CsCl-type ScCo, Ti_Sc center, 1/16 substitution by r²SCAN+rVV10 (remark: doubtful: the moment doesn't fit the electron count, so bands are partly filled on this k-mesh) → net spin magnetization integrated over the cell 4.111 μB, largest single-site spin moment (m_max) 1.052 μB
Sc3CoAu2 (space group P4/mmm), Nb_Sc center (13-fold site), 1/12 substitution by mBEEF (remark: doubtful) → net spin magnetization integrated over the cell 2.902 μB
Ga7BAs4Sb4 (space group Amm2), Fe_Ga center (site 3 of 5), 1/14 substitution by r²SCAN+rVV10 (remark: doubtful: the moment doesn't fit the electron count, so bands are partly filled on this k-mesh) → net spin magnetization integrated over the cell 3.593 μB, largest single-site spin moment (m_max) 3.202 μB
CsAuI4O12 (space group C2), N_O center (site 3 of 6), N doping level: 8.33% by MN15-L → net spin magnetization integrated over the cell 1 μB, largest single-site spin moment (m_max) 0.640 μB